DFT results

Crystal	Space group	Case	Theory	Remark	Result
gaseous RuH2F	-	name: fluorodihydridoruthenium	binary-encounter-Bethe (BEB) theory on Hartree-Fock orbitals with an ωB97M-V threshold	not checked against measurements; Hartree-Fock's electronic state may differ from DFT's; a species has a lower, rearranged form	peak value of the total electron ionisation cross-section Q$_{ion}$ 7.07 Å²; incident electron energy at maximum ionization cross section 86 eV
gaseous SiCl2	-	-	PBE0-D3(BJ)	-	dipole moment μ 0.90 D; highest occupied molecular orbital (HOMO) level -7.79 eV; calculated frontier orbital energy gap 4.89 eV; zero-point energy, E$_{ZPE}$ 7.3 kJ mol⁻¹; absolute entropy at 298 K and standard pressure 282 J/(mol K)
GeSi3	P-4m2	Co on Si's site, an ordered alloy, on the 1c site with 4 Si neighbours at a mean 2.36 Å	HSE	-	d$_{min}$(Co–Si), q = +1 2.34 Å; Δr(Co) from the lattice site, q = +1 0.06 Å; d$_{min}$(Co–Si), q = 0 2.31 Å; Δr(Co) from the lattice site, q = 0 0.03 Å; d$_{min}$(Co–Si), q = -1 2.32 Å; Δr(Co) from the lattice site, q = -1 0.02 Å
6-atom Rh cluster on the Ru(0001) surface	-	before reaction with the surface	RPBE	the same calculation in r2SCAN+rVV10 missed its lab check	energy of the heaped or upright form less the flat-lying form 1.38 eV
bare Mo(110)	-	ordered monolayer of the phosphonic acid C18H39O3P (R-PO(OH)2 → RPO3H* + ½ H2, R = octadecyl)	r²SCAN+rVV10 on rev-vdW-DF2 geometries	not checked against measurements; a small difference, which magnifies errors	energy change per molecule added on taking the packing density from 3.58 to 4.09 per nm² (negative if energy is released) -5.4 eV; energy change per molecule added on taking the packing density from 4.09 to 4.77 per nm² (negative if energy is released) -5.4 eV
wurtzite GaN	P63mc	vacancy of Ga, net spin 2 μB at charge -1 and 1 μB at charge -2	r²SCAN	-	ΔQ in the one-dimensional configuration coordinate diagram (-1/-2) 1.32 amu^½ Å; largest atomic displacement between the -1 and -2 charge states 0.08 Å
Ni(MeCp)2 adsorbed on hydroxylated α-Al2O3(0001), with 15.3 bridging OH per nm²	-	not dissociated, surface concentration 0.73E14 cm-2	r²SCAN+rVV10	-	adsorption-induced deformation energy of the surface 0.02 eV; E(adsorbate in adsorbed geometry) − E(relaxed free adsorbate) 0.02 eV; adsorbate-surface interaction energy relative to the deformed fragments -0.84 eV; E$_{ads}$,nl (nonlocal dispersion part of the adsorption energy) -0.49 eV
amorphous In-Ga-Zn oxide (In:Ga:Zn = 1:2:1)	-	In atom (bonded to 5 O; 3.03 Å from the defect) at interstitial H (charge -1; as H on metal; nearest metals Zn at 1.7 Å, Ga at 1.9 Å, Zn at 2.6 Å, Ga at 2.9 Å and In at 3.0 Å)	r²SCAN	such values missed their lab check, which had only other elements; a learned potential made the glass; usually not the lowest form at this charge; includes a lasting rearrangement of the glass	¹¹⁵In quadrupolar coupling constant C_Q -279 MHz; quadrupolar asymmetry parameter η$_Q$ 0.72
dissociative electron capture by gaseous SnOF to give SnF⁻ and atomic oxygen	-	-	B2GP-PLYP-D3(BJ)//ωB97X-D3(BJ)	not checked against measurements	thermodynamic threshold energy at 0 K 2.31 eV
gas-phase dissociative electron attachment e⁻ + MoCl3(OEt) → MoCl2(OEt)⁻ + Cl	-	-	PBE0-D3(BJ)//ωB97X-D3(BJ)	not checked against measurements	thermodynamic threshold energy at 0 K 1.78 eV
amorphous Si$_3$N$_4$ with 4.3×10¹⁴ cm⁻² NH$_2$ and 4.3×10¹⁴ cm⁻² NH	-	reaction N-H* + Si2H6 → N-SiH3* + SiH4, 1.16 nm² periodic slab, gas held at 10 Pa	transition-state theory on ωB97M-V//r²SCAN+rVV10	not checked against measurements; its edge-sharing tetrahedra may be unusually reactive; one patch of a glass that a learned potential made; the slab has a lower form; with estimated vibrations	log10 of the desorption rate constant of the gaseous product in s⁻¹ at 250 °C 12.8
(Y, Li) co-doped rutile TiO$_2$ (2 Ti-site Y and 2 interstitial Li in 8 f.u.)	-	energetically most favorable arrangement found, no external stress, C2 space group, axes of the rutile parent cell with a ≤ b, single-domain fixed-cell response at 0 K	LDA	the same calculation in r2SCAN+rVV10 missed its lab check; functionals disagree over twofold along one direction; functionals disagree on how polar it is; the cell is polar, so this may be a frozen ferroelectric's response; undoped rutile TiO2 comes out much too soft	average static dielectric constant 61.2; static dielectric constant along a 35.4; zero-frequency dielectric constant for E ∥ b 37.8; static dielectric constant along c 111
OH-covered SiO$_2$ (101) surface (α-cristobalite model) with 4.9 (Si-O)3Si-OH groups per nm²	-	etch step (*O)3Si(OH) + HF(g) → (*O)3SiF + H2O(g) (HF replacing OH), cell area 1.63 nm²	transition-state theory on RPBE//r²SCAN+rVV10	r2SCAN+rVV10 missed its lab check on barriers	log10 of the rate per empty site in s⁻¹ for gas-phase reactant at 1 Torr crossing the barrier at 25 °C -12.6; log10 of the rate per empty site in s⁻¹ for gas-phase reactant at 1 Torr crossing the barrier at 250 °C -6.2; log10 of the rate per empty site in s⁻¹ for gas-phase reactant at 1 Torr crossing the barrier at 600 °C -2.8; log10 of the surface reaction rate constant in s⁻¹ at 25 °C, from the adsorbed state -8.2; log10 of the surface reaction rate constant in s⁻¹ at 250 °C, from the adsorbed state 0.7; log10 of the surface reaction rate constant in s⁻¹ at 600 °C, from the adsorbed state 5.4
dissociation of adsorbed CH$_3$NH into adsorbed CH$_3$N and H on the Hf/N-terminated HfN(100) surface	-	-	harmonic transition-state theory on r²SCAN+rVV10//rev-vdW-DF2	the same calculation in rev-vdW-DF2 missed its lab check on barriers; the program warned about an electronic state	log10 k$_{fwd}$ (s⁻¹) at 200 °C -1.6; log10 k$_{fwd}$ (s⁻¹) at 300 °C 1.2; log10 k$_{fwd}$ (s⁻¹) at 400 °C 3.1; log10 of the site-normalized backward rate constant in s⁻¹ at unit coverages, 300 °C 0.5
H2O adsorbed on 4H-SiC(000-1), with one H on each top C atom	-	coverage 1.02 per nm², intact	ωB97M-V//r²SCAN+rVV10	not checked against measurements	E$_{ad}$ (negative values indicate attraction to the surface) -0.15 eV
dissociative ionization of gaseous GeF(NH$_2$)$_2$ to GeF(NH$_2$)⁺ + NH$_2$ + 2e⁻ by electron impact	-	-	B2GP-PLYP-D3(BJ)//ωB97X-D3(BJ)	not checked against measurements	thermodynamic threshold energy at 0 K 11.00 eV
vapor-phase elimination of atomic O from SnOBr$_2$ to give SnBr$_2$	-	-	ωB97M-V//ωB97X-D3(BJ)	not checked against measurements	bond dissociation energy at 0 K 2.29 eV
ZrO$_2$:Pb (Pca2₁, 9.38% cation-site substitution, 4.69% of O sites vacant for charge balance)	-	zero stress, one Zr$_{29}$Pb$_3$O$_{61}$ SQS supercell, best unconstrained minimum-energy path found for switching 32 f.u.	LDA	not checked against measurements	ΔE$_{sw}$ (switching barrier) 38.4 meV per formula unit
an O vacancy near the interface of amorphous SiO2 on amorphous InGaZnO4 (model 2)	-	4.4 Å into the amorphous InGaZnO4 from interface 2, at a site bonded to 1 Ga + 1 In + 1 Zn	HISS	one site in one model; one charge is only metastable; the defect moves or rebonds away from this site; a nearby site is lower; a lower state of another sort isn't counted; not converged with the cell's size; a lower structure may be missing; the same calculation in HSE06 missed its lab check	(+2/+1) charge transition level above the VBM of amorphous InGaZnO$_4$ 5.06 eV
gas-phase reaction Hf(tBu)Cl3 → HfHCl3 + Me2C=CH2	-	-	r²SCAN-D4//PBE0-D3(BJ)	not checked against measurements	ΔH_298K for the reaction 118.8 kJ mol⁻¹
amorphous In-Zn mixed oxide with a molar In-to-Zn ratio of 1:1	-	In atom (bonded to 5 O; to 6 O without the defect; 2.44 Å from the defect) at an O vacancy holding one H (charge +1; as H on metal; the missing O was bonded to 1 In and 3 Zn; nearest metals Zn at 1.9 Å, Zn at 2.0 Å, Zn at 2.2 Å, In at 2.4 Å and Zn at 3.0 Å)	r²SCAN	such values missed their lab check, which had only other elements; a learned potential made the glass	¹¹⁵In quadrupolar coupling constant C_Q 189 MHz; quadrupolar asymmetry parameter η$_Q$ 0.69
a-InGaZnO (In:Ga:Zn = 2:1:1)	-	O atom (neighbours In at 2.11 Å (which has 4 O), In at 2.16 Å (5 O), In at 2.25 Å (6 O), In at 2.33 Å (6 O); 2.88 Å from the defect) at interstitial H (charge 0; as H on metal; nearest metals In at 1.9 Å, Ga at 2.5 Å, In at 3.0 Å, Zn at 3.2 Å and In at 3.3 Å)	LAK on r²SCAN geometries	a learned potential made the glass; the structure isn't a minimum in HSE06; this form is never the stable one in HSE06	atomic s spin population ρ$_s$ in the PAW sphere 0.001 electrons; p spin population ρ$_p$ inside the atom's PAW sphere 0.077 electrons
first transition state in the aqueous cleavage of the Si-F bond of Si(OH)3-F by acid hydrolysis with H3O⁺	-	3 further explicit waters, etchant at 1 mol/L, associative path; at this point: Si-O forms	B3LYP-D4/C-PCM	-	Si(central)–F(leaving) bond length 1.639 Å; modulus of the imaginary frequency ω$_i$ 135 cm^-1; length of the forming Si–O bond 2.279 Å; entering group–reaction centre–leaving group angle 179 °
all-amorphous Al$_2$O$_3$-on-InGa$_3$Zn$_2$O$_8$ stack	-	Zn atom (bonded to 1 H at 1.68 Å and 3 O at 1.92 to 2.06 Å; bonded to the added H; 0.3 Å into the amorphous InGa3Zn2O8 from the interface) at an O vacancy with added 2 H (charge +2; 0.9 Å into the amorphous InGa3Zn2O8 from the interface) in a stack	r²SCAN ΔSCF on HSE06 geometries	atoms' shifts narrowly missed their lab check; one small model of the interface; includes a wider rearrangement of the stack	XPS binding-energy shift of Zn 2p from the same atom's defect-free value 0.87 eV